Simulation summary

Rb4NbO4 (space group I-4) / r2SCAN+rVV10 / net magnetization 0.1 μB per atom